{"compound": "Si(001)-(2×1) surface terminated with hydrogen except at the reaction site", "system": "band of the umbrella of GeH3 bonded to Sn (one mode per cell) at the reacting site after the step Ge2H6(g) → GeH3* + GeH3* (at the two atoms of one dimer (bare Si and bare Sn)), supercell cross-section 2.4 nm²", "method": "GGA-PBEsol", "remark": "the product may have lower forms", "harmonic frequency ω [cm⁻¹]": 716}
{"compound": "Ge", "system": "substitutional sulfur next to the oxygen interstitial, at the measured lattice, charge +1, Cs symmetry, local vibrational mode: the highest of 3, an asymmetric Ge-O-Ge stretch", "method": "GGA-PBEsol", "remark": "the cell may be too small", "harmonic frequency calculated in the 64-atom host supercell with one k-point [cm⁻¹]": 806}
{"compound": "(101) surface of α-cristobalite SiO2 with 4.9 Q³ silanols/nm²", "system": "band of the La-O stretch of OH bonded to La (one mode per cell) at the reacting site before the step La-O-H* + HfCl4 → La-O-HfCl3* + HCl (earlier: LaCp3 binds at O-H and loses Cp as CpH, then H2O replaces the grafted group's Cp with OH, releasing CpH (twice)), supercell cross-section 1.6 nm²", "method": "GGA-PBEsol", "remark": "such values missed their lab check in r2SCAN+rVV10; other bonds also changed, which the equation doesn't show; less sure, as it couples to atoms that were held", "harmonic frequency ω [cm⁻¹]": 543}
{"compound": "clean Rh(111)", "system": "band of the antisymmetric C-H stretch of CH3 bonded to Al and Rh (2 modes per cell) at the reacting site after the step AlMe3 → AlMe2* + Me*, supercell cross-section 1.0 nm²", "method": "GGA-PBEsol", "remark": "such values missed their lab check in r2SCAN+rVV10; the product may have lower forms", "intensity-weighted average harmonic wavenumber [cm⁻¹]": 2924}